Within r2SCAN+rVV10 shifted to the HSE06 gap, BiInS₃ (Ama2, no. 40) is found to have a calculated excess of the optical onset over the energy gap of 0.53 eV, an E_onset (direct absorption, α = 10/μm) of 2.90 eV, a direct optical absorption coefficient α at λ = 589 nm of 0.00 per μm and an ideal solar cell efficiency for a 0.5 μm thick absorber with direct absorption only of 11.9 %. NaLa(CO₃)₂ (Pmc2₁, no. 26) was studied in r2SCAN meta-GGA, where its electric field gradient V_zz at Na equals 1.11 ×10²¹ V/m², its EFG asymmetry (Na) equals 0.89, its size of the Na NMR quadrupolar coupling C_Q equals 2.79 MHz, its highest zero-field quadrupole resonance frequency of the Na nuclei equals 1.57 MHz, its electric field gradient V_zz at La equals 1.27 ×10²¹ V/m² and its EFG asymmetry (La) equals 0.11. Within r2SCAN meta-GGA, Cu5V2O10 (P21/c) is found to have a single-crystal elastic constant C11 of 211 GPa, a single-crystal elastic constant C12 of 41.9 GPa, a single-crystal elastic constant C13 of 34.9 GPa, a single-crystal elastic constant C22 of 76.3 GPa, a single-crystal elastic constant C23 of 34.9 GPa and a single-crystal elastic constant C33 of 78.4 GPa. Sr₆IrIn₂ (P2₁/c, no. 14) was studied in r2SCAN meta-GGA, where its minimum strontium–iridium bond distance d_min equals 2.88 Å and its minimum strontium–indium bond distance d_min equals 3.43 Å. Ca₃YGa₄ (P4/mmm, no. 123) was studied in r2SCAN meta-GGA, where its volume per atom equals 24 Å³/atom. Ca₃Ge₃Si (C2/m, no. 12) was studied in r2SCAN meta-GGA, where its density of electronic states at ε_F equals 0.39 per eV per atom. Cs3Br2F (Cmcm) was studied in r2SCAN+SOC, where its r2SCAN+SOC band gap equals 4.44 eV. Within r2SCAN meta-GGA, Ba₃Sr₂Ca₄Mg₃Si₆O₂₄ (P3, no. 143) is found to have a minimum silicon–oxygen bond distance d_min of 1.60 Å, a minimum magnesium–oxygen bond distance d_min of 2.06 Å, a minimum calcium–oxygen bond distance d_min of 2.25 Å, a minimum strontium–oxygen bond distance d_min of 2.36 Å and a minimum barium–oxygen bond distance d_min of 2.78 Å. Within r2SCAN meta-GGA, RhSbF6 (Fm-3m) is found to have a modulus of elasticity in shear of 33.2 GPa, a modulus of elasticity of 89.0 GPa, a Poisson ratio (ν) of 0.34, a ρ of 3.96 g/cm3, a B of 93.6 GPa and a universal anisotropy index A^U of 9.4. Ca₆AgGa (I4/mmm, no. 139) was studied in r2SCAN meta-GGA, where its dip position in the reflection spectrum equals 400 nm and its dip reflectance equals 36 %. Pt₄GaAl₃ (R3, no. 146) was studied in r2SCAN meta-GGA, where its interband contribution to ε_2 at 3 eV equals 16 and its interband contribution to ε_2 at 5 eV equals 7.5. Rb3YNb2O8 (P-3m1) was studied in r2SCAN shifted to the HSE06 gap, where its refractive index perpendicular to the c axis at 589 nm equals 1.78 and its c-axis refractive index at 589 nm equals 1.84. Within r2SCAN+rVV10, C₃H₃N₇O₃ (P-1, no. 2) is found to have a minimum hydrogen–nitrogen bond distance d_min of 1.03 Å, a minimum carbon–hydrogen bond distance d_min of 1.09 Å, a shortest N–N bond length of 1.12 Å, a minimum oxygen–nitrogen bond distance d_min of 1.20 Å and a minimum carbon–nitrogen bond distance d_min of 1.32 Å. Within r2SCAN+rVV10, Cs₂Ag₂ThS₄ (C2/m, no. 12) is found to have a Cs 5p orbital occupancy per atom of 6.0, a mean energy of the filled cesium 5p states measured from the valence band edge of -8.52 eV, an Ag 4d orbital occupancy per atom of 9.8, a mean energy of the filled silver 4d states measured from the valence band edge of -3.55 eV, a Th 6d orbital occupancy per atom of 2.3 and a Th 5f orbital occupancy per atom of 0.7. Within r2SCAN meta-GGA, Ba2NbO4 (I4/mmm) is found to have a B of 122 GPa. BaMnV₂O₈ (P-3, no. 147) was studied in r2SCAN+U, where its mean Bader atomic volume of barium equals 23.9 Å3, its mean Bader atomic volume of manganese equals 6.5 Å3, its mean Bader atomic volume of vanadium equals 7.6 Å3 and its mean Bader atomic volume of oxygen equals 15.3 Å3.